crystal; symmetry; functional; density of states within about 0.2 eV of the Fermi energy [states/eV per atom]; average Fermi velocity [10⁵ m/s]; G_VRH [GPa]; Young's modulus E in the Hill approximation [GPa]; elastic modulus C11 [GPa]; elastic modulus C12 [GPa]
ZrTaFe2; P4/mmm; DFT-PBEsol; 0.719; 3.294; 65.74; 177.7; 317.3; 136.8